crystal, space group, case, functional, remark, result
gaseous Mn(CO)5, -, name: pentacarbonylmanganese, r2SCAN-D4//ωB97X-D3(BJ), not checked against measurements, vertical ionization energy 8.04 eV
La-doped HfO₂/SiO₂ gate stack on Si(001), -, "Si dangling bond (backed by two Si and one O) (charge -1; 0.2 Å into the Si from the Si/SiO2 interface at the channel's upper face; nearest its centre are Si at 0.0 Å, O at 1.7 Å and Si at 2.4 Å) in a stack", PBEsol on HSE06 geometries, atoms' shifts narrowly missed their lab check; one small model of the interface, "initial-state O 1s binding-energy shift caused by the defect (one atom 3.7 Å from the defect's centre, the higher in value of 2 sorts there) -0.01 eV; initial-state Si 2p binding-energy shift caused by the defect (mean over 2 atoms 3.8 Å from the defect's centre) -0.30 eV; initial-state O 1s binding-energy shift caused by the defect (one atom 3.9 Å from the defect's centre) -0.20 eV; initial-state Si 2p binding-energy shift caused by the defect (one atom 3.9 Å from the defect's centre) -0.32 eV; initial-state Si 2p binding-energy shift caused by the defect (mean over 2 atoms 4.0 Å from the defect's centre, the lower in value of 2 sorts there) -0.31 eV; initial-state Si 2p binding-energy shift caused by the defect (one atom 4.0 Å from the defect's centre, the higher in value of 2 sorts there) -0.03 eV"
bare Ru(0001), -, "reaction RuO4 → RuO3* + O* at a full inhibitor layer of bis(dimethylamino)dimethylsilane (bound by SiMe2(NMe2)2 → SiC6H17N2* + ½ H2; 1.9 per nm²), less one molecule per cell,, 1.57 nm² cell, gas at 10 Pa", transition-state theory on optB88-vdW//r2SCAN+rVV10, not checked against measurements; an unconfirmed saddle; its electronic state is in doubt; with estimated vibrations, "log10 of the net rate per site in s⁻¹, ignoring competing reactions (150 °C) 4.3; log10 of the net rate per site in s⁻¹, ignoring competing reactions (250 °C) 4.3; log10 of the net rate per site in s⁻¹, ignoring competing reactions (350 °C) 4.2"
hexagonal AlN (aluminum nitride), "P6₃mc, hexagonal", "wurtzite structure, in tension along [10-11], other stresses relaxed", GGA-PBEsol, -, true tensile stress (at 1% tensile strain) 2.86 GPa; true tensile stress (at 2.5% tensile strain) 7.16 GPa; true tensile stress (at 5% tensile strain) 14.2 GPa; true tensile stress (at 7.5% tensile strain) 21.0 GPa; true tensile stress (at 10% tensile strain) 27.2 GPa; true tensile stress (at 12.5% tensile strain) 32.7 GPa
transition state of the gas-phase silylation SiH(N(CH3)2)3 + SiH4 → CH3N(CH3)Si(N(CH3)2)(SiH3)N(CH3)CH3 + H2, -, singlet path, ωB97X-D3(BJ), -, Si-H distance (shorter breaking bond) 1.73 Å; Si-H Mayer bond order (shorter breaking bond) 0.36; Si-H distance (longer breaking bond) 1.88 Å; Si-H Mayer bond order (longer breaking bond) 0.29; Si-Si distance (forming bond) 2.64 Å; Si-Si Mayer bond order (forming bond) 0.50
W(110) (clean surface), -, "reaction aniline → NHPh* + H* (by N-H scission), 1.13 nm² cell", r2SCAN+rVV10, this method missed its lab check on barriers, activation barrier (from the adsorbed state) 0.92 eV; transition-state energy (relative to the separated reactants) -2.77 eV
gas-phase reaction GeMe3(vinyl) → GeHMe3 + C2H2, -, -, ωB97M(2)//PBE0-D3(BJ), not checked against measurements, activation enthalpy at 298 K (one step) 361.9 kJ/mol
Si (silicon), -, "Pd substitutional, charge -1, spin 1/2, about C1 symmetry", PBEsol on HSE06 geometries, not the lowest state that a search found; the ground state is unsure, net spin on all the Pd atoms 0.14 electrons; net spin on all the Si atoms 0.86 electrons
Ti(NMe2)4 adsorbed on bare RuAl(110), -, "coverage 1.00 per nm², intact", r2SCAN+rVV10, this method missed its lab check, adsorption energy (negative if bound) -2.91 eV
HNMe2 adsorbed on amorphous SiO2 with 4.1 F per nm², -, "coverage 0.69 per nm², intact", RPBE-D3//r2SCAN+rVV10, "not checked against measurements; one small patch, and a learned potential made the glass; the surface is metastable, as it has a lower form", adsorption energy (negative if bound) -0.60 eV
amorphous indium-zinc oxide (1:1 In:Zn), -, "In atom (neighbours O at 2.08, 2.10, 2.13, 2.17 and 2.21 Å; nearest metal In at 3.23 Å; 4.84 Å from the defect) at an O vacancy (charge +1; the missing O was bonded to 2 In and 1 Zn; nearest metals In at 2.0 Å, Zn at 2.1 Å, In at 2.3 Å, In at 3.1 Å and Zn at 3.8 Å)", LAK on r2SCAN geometries, a learned potential made the glass; it may ionize in a larger cell; this form is never the stable one in HSE06, net s spin on the atom (in its PAW sphere) 0.002 electrons; net p spin on the atom (in its PAW sphere) 0.001 electrons; net d spin on the atom (in its PAW sphere) 0.001 electrons
gaseous YCl2Br⁺, -, "doublet, cation of: bromodichloroyttrium", ωB97X-D3(BJ), -, highest Hirshfeld spin population on one Cl atom 0.36; Hirshfeld spin population on the Br atom 0.63
an isolated pair of neutral Li and Be atoms, -, "lowest electronic state found, spin-unrestricted", scalar-relativistic r2SCAN, -, expectation value of S² (0.6 Å apart) 3.75; expectation value of S² (0.7 Å apart) 3.75; expectation value of S² (0.8 Å apart) 3.75; expectation value of S² (0.9 Å apart) 3.75; expectation value of S² (1 Å apart) 3.75; expectation value of S² (1.1 Å apart) 3.75
substitutional N at the O site in a-InGaZnO with In:Ga:Zn = 3:1:2, -, "at an O site originally bonded to In at 2.08 Å, In at 2.16 Å, In at 2.20 Å, In at 2.28 Å", DD-PBE0, "a learned potential made the glass; not checked against measurements, and a related check on crystals missed; one site in one model", transition level below conduction band (+1/-1) 1.46 eV; transition level above valence band (+1/-1) 1.64 eV
HCOOH(a) → CHOH(a) + O(a) on the Mo(110) facet, -, -, harmonic transition-state theory on optB88-vdW//rev-vdW-DF2, the same calculation in rev-vdW-DF2 missed its lab check on barriers, "log10 of the forward rate constant in s⁻¹ (200 °C) 9.5; log10 of the forward rate constant in s⁻¹ (300 °C) 10.1; log10 of the forward rate constant in s⁻¹ (400 °C) 10.6; log10 of the backward rate constant in s⁻¹ (300 °C, per site at unit coverages) -0.4; log10 of the reaction probability per collision from the gas (300 °C) 0.0"
Mg atom dissolved interstitially in amorphous Ru₅₀Ta₅₀, -, "relaxed from the largest voids, mean over sites", RPBE on r2SCAN geometries, not checked against measurements; a learned potential made the glass; other atoms move most in some hops, solution energy at the easiest hop's saddle (against bulk Mg) 2.38 eV
Si-site C near the boundary between SiO₂ and polar-face 4H-SiC, -, "0.8 Å into the 4H-SiC from interface 1, the Si face, (0001), of 4H-SiC against SiO2, at a site bonded to 3 C + 1 O", HSE06 hybrid DFT, one site in one model; a metastable level; includes a wider rearrangement of the stack; its depth differs with its charge; this method missed its lab check, transition level above valence band of amorphous SiO2 (+1/0) 2.33 eV; transition level below conduction band of amorphous SiO2 (+1/0) 5.14 eV
wurtzite AlN with Gd on 8.33% of the cation sites, -, "(0001) film at -1% biaxial strain, one quasi-random Al44Gd4N48 cell", r2SCAN+rVV10, not checked against measurements, lattice constant a 3.137 Å; lattice constant c 5.069 Å
complex formation in water (C₄H₆O₆ + [Ge(OH)₆]²⁻ → [Ge(C₄H₃O₆)(OH)₃]²⁻ + 3 H₂O), -, "ligand, in any protonation state: L-tartrate", DLPNO-CCSD(T)/CBS//B3LYP-D4 plus ωB97M-V/SMD solvation with no outer waters, "not checked against measurements, and ωB97M-V/SMD's mean absolute error on binding constants is 8.1 log units", log10 of the equilibrium constant at 25 °C 32.4
NiSi2, -, "open step along [11-2] on the (111) surface, fluorite structure, unreconstructed, terrace ending in a whole Si-Ni-Si layer, one layer high, from the vicinal (132) surface with terraces 7.6 Å wide, lowest-energy edge termination in PBEsol at midway chemical potentials, whose least coordinated atom is Si with 5 neighbours, stoichiometric, for the Si atom with 8 neighbours within 2.80 Å", GGA-PBEsol, -, outward displacement from the bulk site (normal to the vicinal surface) 0.17 Å; mean change in its bond lengths from the bulk 1.4 %
"strained Si₀.₂₅Ge₀.₇₅(001)-(2×1):H, lattice-matched in plane to Si (−3.0%), with the reaction site excluded from the H coverage", -, "reaction SiHCl3(g) → SiHCl2* + Cl* (dissociative adsorption) at the two atoms of one dimer (bare Si and bare Si), 2.36 nm² cell", r2SCAN+rVV10, one random arrangement of the alloy, zero-point correction to the activation barrier (from the adsorbed state) -0.01 eV; zero-point correction to the transition-state energy (relative to the separated reactants) 0.00 eV; zero-point correction to the adsorption energy before reaction 0.01 eV; zero-point correction to the reaction energy (from the separated reactants to the product) 0.03 eV
"N-doped m-HfO₂ (P21/c), 3.12% of anion sites substituted, with 1.56% compensating O vacancies", -, "stress-free, Hf32O61N2 cell", r2SCAN+rVV10, -, effective coordination number of Hf 6.7; mean bond length of Hf 2.126 Å; effective coordination number of N 3.8; mean bond length of N 2.124 Å; effective coordination number of O 3.4; mean bond length of O 2.127 Å
amorphous 1:1:4 indium-gallium-zinc oxide, -, "O atom (bonded to 1 Ga and 3 Zn; 3.06 Å from the defect) at interstitial H (charge +1; as a hydroxyl; nearest metals Ga at 2.5 Å, Zn at 2.5 Å, Zn at 2.6 Å, Zn at 2.7 Å and In at 2.8 Å)", r2SCAN meta-GGA, "not checked against measurements; a learned potential made the glass; without the cell's charged background, about 0.2 eV higher per unit of positive charge; with the core hole its sign may differ", initial-state O 1s binding-energy shift (relative to its element's mean in the defect-free film) 0.04 eV; initial-state O 1s binding-energy shift (relative to the same atom without the defect) 0.27 eV
clean Si-Co-Si trilayer-terminated CoSi₂(111), -, "C atom (bonded to O and Mo; one of 5 alike) of intact adsorbed Mo(CO)6, coverage 0.91 per nm²", r2SCAN ΔSCF on r2SCAN+rVV10 geometries, "its lab check passed, but had no case like this; at best metastable, as a reacted form is lower", "core-level C 1s binding energy (from the Fermi level, calibrated to one measured line) 286.14 eV"
amorphous Ta₂O₅ film surface with an areal OH density of 4.7/nm², -, "reaction O-H* + MoCl5 → O-MoCl4* + HCl at a full inhibitor layer of acetylacetone (enol) (bound by Hacac + OH* → C5H7O2* + H2O; 3.1 per nm²), 1.27 nm² cell, gas at 10 Pa", transition-state theory on HSE06-D3(BJ)//r2SCAN+rVV10, not checked against measurements; one patch of a glass that a learned potential made; the slab has a lower form; with estimated vibrations, log10 of the rate constant of the reaction from the adsorbed state in s⁻¹ (400 °C) 4.2
the reactant complex of the gas-phase reaction MoCl5 + SiH3OSiOSiH3 → Mo(SiCl(OSiH3)2)Cl4, -, "doublet; second reactant: a molecular model of a twofold Si, which is a silylene; surface modeled: silica", ωB97M-V//ωB97X-D3(BJ), not checked against measurements, enthalpy at 298 K relative to the separated reactants -59.0 kJ/mol
orthorhombic TiSi₂ (titanium disilicide), "Fddd, orthorhombic", "As substituting for Si at the (001) stacking fault, with a shift of 1/4[110], axes b < a < c", RPBE on r2SCAN geometries, not checked against measurements, "segregation energy (on the site nearest the fault plane, negative if bound) -0.085 eV"
B2 AuZn, "Pm-3m, cubic", -, TASK, not checked against measurements; the lattice has imaginary phonons at 295 K in one or more functionals, Fermi surface area summed over both spins 36.7 Å⁻²; mean Fermi velocity 16.9 ×10⁵ m/s; density of states at the Fermi level 0.211 states/(eV atom)
cuprite (copper(I) oxide), -, "substitutional F impurity at the O site, with the pure elements as reservoirs", r2SCAN with HSE06 band edges, not checked against measurements, formation energy with Fermi level in mid gap 0.34 eV; most stable charge with Fermi level in mid gap -1 e
interstitial H in a stack of monoclinic HfO2(010) between Pt(111) electrodes, -, "1.7 Å from the electrode's outer plane at interface 1, 9.4×10¹³ per cm²", LAK, one site in one model; run without spin; not checked against measurements, formation energy at the electrode's Fermi level (against H2 molecules) -0.14 eV
isolated neutral V–Fe atom pair, -, "lowest electronic state found, head-on collision, by centre-of-mass energy", scalar-relativistic CCSD(T), "not checked against measurements; less sure, as one determinant describes the pair poorly", distance of closest approach (at 1 eV) 1.452 Å; distance of closest approach (at 3 eV) 1.376 Å; distance of closest approach (at 10 eV) 1.241 Å
the gas-phase dissociation RuH2 → RuH + H, -, -, PBE0-D3(BJ)//ωB97X-D3(BJ), not checked against measurements, bond dissociation energy at 0 K 2.51 eV